DFT results

Task: estimate the DFT (PBEsol) result for wurtzite CdSe (P63mc).
Answer: calculated minimum direct band gap 0.531 eV
Measurements on CdSe (P63mc) find a band gap of 1.74 eV (300 K).

Task: estimate the DFT (PBEsol) result for rocksalt PbTe (at 1 GPa).
Answer: calculated minimum direct band gap 0.602 eV
In experiments on PbTe (rocksalt, Fm-3m) at ambient pressure, the smallest direct gap is 0.32 eV (300 K).